Simulation summary

[MACE-MPA-0 (machine-learned potential)] Al1 As1 Ba2 O6 [Fm-3m]: lowest optical phonon at the zone centre (negative if imaginary) = 144.6 cm⁻¹
[GFN1-xTB (tight binding)] In3P2 [R-3m]: lowest optical phonon at the zone centre (negative if imaginary) = 96.03 cm⁻¹
[MACE-MPA-0 (machine-learned potential)] Hf5Cu [P4/mmm]: elastic constant C44 = 62.10 GPa, Poisson's ratio (Hill average) = 0.324, longitudinal speed of sound in a polycrystal = 3.659 km/s, transverse speed of sound in a polycrystal = 1.867 km/s, elastic Debye temperature = 227.4 K
[HSE06] cubic calcium fluoride, -2.25% uniaxial strain along [111]: computed band gap = 9.5 eV [measured: unstrained CaF2 (Fm-3m): band gap = 12.6 eV]